{"compound": "orthorhombic CaSn2Sb2", "space_group": "Cmcm, no. 63", "method": "r²SCAN+rVV10", "energy of formation [eV per atom]": -0.4}
{"compound": "monoclinic ScV2O6", "space_group": "Cm, no. 8", "method": "r²SCAN+U", "energy of formation [eV per atom]": -2.8}
{"compound": "cubic PdAsTe", "space_group": "P2_13, no. 198", "method": "rev-vdW-DF2", "energy of formation [eV per atom]": -0.3}
{"compound": "orthorhombic Sr3Ir", "space_group": "Pnma, no. 62", "method": "rev-vdW-DF2", "energy of formation [eV per atom]": -0.2}
{"compound": "monoclinic B8O", "space_group": "Cm, no. 8", "method": "r2SCAN", "energy of formation [eV per atom]": -0.6}
{"compound": "tetragonal Sr2InTaO6", "space_group": "I4/m, no. 87", "method": "HSE06", "energy of formation [eV per atom]": -2.8}
{"compound": "monoclinic LiSr2ReN4", "space_group": "P2_1/m, no. 11", "method": "r²SCAN+rVV10", "energy of formation [eV per atom]": -1.1}
{"compound": "tetragonal Sc2MgGa2", "space_group": "P4/mbm, no. 127", "method": "r2SCAN", "energy of formation [eV per atom]": -0.6}
{"compound": "Ba3NF3", "space_group": "P21/m", "method": "r2SCAN", "energy of formation [eV per atom]": -2.9}
{"compound": "hexagonal Ni7SbAs2", "space_group": "P6_3cm, no. 185", "method": "r²SCAN+rVV10", "energy of formation [eV per atom]": -0.2}
{"compound": "orthorhombic La2Zn2O5", "space_group": "Pnma, no. 62", "method": "r²SCAN+rVV10", "energy of formation [eV per atom]": -2.8}
{"compound": "hexagonal ScMn6Sn6", "space_group": "P6/mmm, no. 191", "method": "r2SCAN", "energy of formation [eV per atom]": -0.2}
{"compound": "tetragonal scheelite BiVO4", "method": "r²SCAN+rVV10", "energy of formation [eV per atom]": -2.2}
{"compound": "ZnMnTeO6", "space_group": "P-31c", "method": "r²SCAN+U", "energy of formation [eV per atom]": -1.5}
{"compound": "Sc2MoO6", "space_group": "P321", "method": "r²SCANh", "energy of formation [eV per atom]": -3.1}
{"compound": "tetragonal LaTeCl", "space_group": "P4/nmm, no. 129", "method": "r2SCAN", "energy of formation [eV per atom]": -2.3}
{"compound": "orthorhombic CuIn3Sb2Te2", "space_group": "Fmm2, no. 42", "method": "r²SCANh", "energy of formation [eV per atom]": -0.3}
{"compound": "Sb2OTe2", "space_group": "P4/nmm", "method": "HSE06+D3", "energy of formation [eV per atom]": -0.3}
{"compound": "pyrochlore Dy2Ti2O7", "method": "r2SCAN", "energy of formation [eV per atom]": -3.7}
{"compound": "hexagonal TiMoN2", "space_group": "P6_3/mmc, no. 194", "method": "r2SCAN", "energy of formation [eV per atom]": -1.0}
{"compound": "CoSn(BO3)2", "space_group": "R-3", "method": "r²SCAN+U", "energy of formation [eV per atom]": -2.2}
{"compound": "monoclinic AlV3O6", "space_group": "C2, no. 5", "method": "r²SCAN+U", "energy of formation [eV per atom]": -2.7}
{"compound": "Ti3VS6", "space_group": "R-3", "method": "r2SCAN", "energy of formation [eV per atom]": -1.6}
{"compound": "orthorhombic MnVO4", "space_group": "Cmcm, no. 63", "method": "r²SCAN+U", "energy of formation [eV per atom]": -2.2}